First-principles data

- ion-pair production in the gas phase (e + AlOCl → AlCl⁺ + O⁻ + e): CCSD(T)//ωB97X-D3(BJ) (remark: not checked against measurements) thermochemical threshold energy at 0 K 12.19 eV
- gas-phase ion-pair formation e⁻ + tBuOH → (CH3)2COH⁺ + CH3⁻ + e⁻, parent molecule: tert-butanol: r2SCAN-D4//ωB97X-D3(BJ) (remark: not checked against measurements) thermochemical threshold energy at 0 K 9.54 eV
- EI fragmentation LaCl3(AsH3) + e⁻ → [AsH3]⁺ + LaCl3 + 2e⁻ (gas phase): PBE0-D3(BJ)//ωB97X-D3(BJ) (remark: not checked against measurements) thermochemical threshold energy at 0 K 10.29 eV
- the gas-phase dissociative ionization e⁻ + Ir(O2CH) → Ir⁺ + O2CH + 2 e⁻: r2SCAN-D4//ωB97X-D3(BJ) (remark: not checked against measurements; a ground state's spin is unsure) thermochemical threshold energy at 0 K 11.90 eV
- SnCl(NH2)2⁻ formation by electron attachment to gas-phase SnCl2(NH2)2 with loss of a neutral chlorine atom: B2GP-PLYP-D3(BJ)//ωB97X-D3(BJ) (remark: not checked against measurements) thermochemical threshold energy at 0 K 0.95 eV
- the gas-phase ion-pair formation e⁻ + Ru(CO)(CNMe) → Ru(CNMe)⁻ + CO⁺ + e⁻, CNMe: methyl isocyanide: PBE0-D3(BJ)//ωB97X-D3(BJ) (remark: not checked against measurements; a ground state's spin is unsure) thermochemical threshold energy at 0 K 15.24 eV
- the gas-phase dissociative electron attachment e⁻ + GeCl3(OSiH3) → GeCl2(OSiH3)⁻ + Cl: B2GP-PLYP-D3(BJ)//ωB97X-D3(BJ) (remark: not checked against measurements) thermochemical threshold energy at 0 K 0.18 eV
- gas-phase dissociative electron attachment e⁻ + RhCp(CO)(py) → RhCp(CO)⁻ + pyridine, py: pyridine: PBE0-D3(BJ)//ωB97X-D3(BJ) (remark: not checked against measurements) thermochemical threshold energy at 0 K 0.01 eV
- gas-phase dissociative electron attachment e⁻ + Me2NNH2 → CH3NNH2⁻ + CH3, parent molecule: 1,1-dimethylhydrazine: PBE0-D3(BJ)//ωB97X-D3(BJ) (remark: not checked against measurements) thermochemical threshold energy at 0 K 2.80 eV
- gas-phase ion-pair formation e⁻ + tBuI → CH3CICH3⁺ + CH3⁻ + e⁻, parent molecule: tert-butyl iodide: CCSD(T)//ωB97X-D3(BJ) (remark: not checked against measurements) thermochemical threshold energy at 0 K 10.81 eV
- the gas-phase ion-pair formation e⁻ + Si(OH)2(OEt) → Si(OH)2⁺ + OEt⁻ + e⁻: r2SCAN-D4//ωB97X-D3(BJ) (remark: not checked against measurements) thermochemical threshold energy at 0 K 10.20 eV
- O⁺ fragment ion production via e⁻ + SiOF2 → SiF2 + O⁺ + 2e⁻ in the gas phase: ωB97M-V//ωB97X-D3(BJ) (remark: not checked against measurements) thermochemical threshold energy at 0 K 18.88 eV
- Cl⁺ fragment ion production via e⁻ + VCl4 → VCl3 + Cl⁺ + 2e⁻ in the gas phase: CCSD(T)//ωB97X-D3(BJ) (remark: not checked against measurements; some of this molecule's thresholds have a large triples correction) thermochemical threshold energy at 0 K 16.10 eV
- gas-phase dissociative ionization e⁻ + AlMe2Ph → AlMePh⁺ + CH3 + 2 e⁻: CCSD(T)//ωB97X-D3(BJ) (remark: not checked against measurements) thermochemical threshold energy at 0 K 9.68 eV
- H⁺ fragment ion production via e⁻ + N2H → N2 + H⁺ + 2e⁻ in the gas phase, parent molecule: diazenyl radical: PBE0-D3(BJ)//ωB97X-D3(BJ) (remark: not checked against measurements; the neutral has a lower form) thermochemical threshold energy at 0 K 13.54 eV
- Cl⁻ formation via the gas-phase ion-pair process ScCl + e → Cl⁻ + Sc⁺ + e: B2GP-PLYP-D3(BJ)//ωB97X-D3(BJ) (remark: not checked against measurements; a ground state's spin is unsure) thermochemical threshold energy at 0 K 7.44 eV
- gas-phase dissociative ionization e⁻ + WCl5(NEtMe) → WCl4(NEtMe)⁺ + Cl + 2 e⁻: B2GP-PLYP-D3(BJ)//ωB97X-D3(BJ) (remark: not checked against measurements) thermochemical threshold energy at 0 K 9.95 eV
- gas-phase ion-pair formation e⁻ + Zn(allyl) → Zn⁺ + allyl⁻ + e⁻: ωB97M-V//ωB97X-D3(BJ) (remark: not checked against measurements) thermochemical threshold energy at 0 K 8.98 eV
- gas-phase ionizing electron–Ru(O)H2 collision yielding O + RuH2⁺ + 2e with the ion in a rearranged structure: r2SCAN-D4//ωB97X-D3(BJ) (remark: not checked against measurements) thermochemical threshold energy at 0 K 13.19 eV
- gas-phase dissociative electron attachment e⁻ + Si(NMe2)3(NEtMe) → Si(NMe2)3 + NEtMe⁻: PBE0-D3(BJ)//ωB97X-D3(BJ) (remark: not checked against measurements) thermochemical threshold energy at 0 K 3.49 eV
- gas-phase dissociative ionization e⁻ + AlMe3(OMe2) → AlMe2(OMe2)⁺ + CH3 + 2 e⁻: CCSD(T)//ωB97X-D3(BJ) (remark: not checked against measurements) thermochemical threshold energy at 0 K 8.36 eV
- gas-phase dissociative electron attachment e⁻ + RhMe(CO)4 → RhMe(CO)3⁻ + CO: ωB97M-V//ωB97X-D3(BJ) (remark: not checked against measurements) thermochemical threshold energy at 0 K -0.39 eV
- the gas-phase dissociative ionization e⁻ + PH(CF3) → PH + CF3⁺ + 2 e⁻: PBE0-D3(BJ)//ωB97X-D3(BJ) (remark: not checked against measurements) thermochemical threshold energy at 0 K 11.83 eV
- gas-phase dissociative electron attachment e⁻ + Zr(NCO)(OMe)3 → Zr(NCO)(OMe)2 + OCH3⁻: r2SCAN-D4//ωB97X-D3(BJ) (remark: not checked against measurements) thermochemical threshold energy at 0 K 3.30 eV
- gas-phase dissociative electron attachment e⁻ + cyclohexanone → C6H9O⁻ (SMILES O=C1[CH]CCCC1) + H: ωB97M-V//ωB97X-D3(BJ) (remark: not checked against measurements) thermochemical threshold energy at 0 K 2.37 eV
- gas-phase dissociative electron attachment e⁻ + BF3(OMe2) → BF3⁻ + Me2O: r2SCAN-D4//ωB97X-D3(BJ) (remark: not checked against measurements) thermochemical threshold energy at 0 K 0.99 eV
- gas-phase ion-pair formation e⁻ + SiH3(CH2SiMe3) → SiH3⁻ + CH2SiMe3⁺ (rearranged) + e⁻: r2SCAN-D4//ωB97X-D3(BJ) (remark: not checked against measurements) thermochemical threshold energy at 0 K 8.73 eV
- the gas-phase dissociative ionization e⁻ + GeMe(OH)3 → GeMe(OH)2 + OH⁺ + 2 e⁻: ωB97M-V//ωB97X-D3(BJ) (remark: not checked against measurements) thermochemical threshold energy at 0 K 17.50 eV
- gas-phase dissociative ionization e⁻ + Zn(tBu) → Zn⁺ + tBu + 2 e⁻: CCSD(T)//ωB97X-D3(BJ) (remark: not checked against measurements) thermochemical threshold energy at 0 K 9.81 eV
- gas-phase dissociative electron attachment e⁻ + PdH(acac) → PdH⁻ + acac, acac: acetylacetonato: r2SCAN-D4//ωB97X-D3(BJ) (remark: not checked against measurements) thermochemical threshold energy at 0 K 1.49 eV
- gas-phase dissociative electron attachment e⁻ + Rh(acac)(cod) → Rh(acac)⁻ + cod, acac: acetylacetonato, cod: 1,5-cyclooctadiene: r2SCAN-D4//ωB97X-D3(BJ) (remark: not checked against measurements; a ground state's spin is unsure) thermochemical threshold energy at 0 K 3.41 eV
- gas-phase dissociative ionization e⁻ + GeCl(OMe) → Ge(OMe)⁺ + Cl + 2 e⁻: ωB97M-V//ωB97X-D3(BJ) (remark: not checked against measurements) thermochemical threshold energy at 0 K 10.73 eV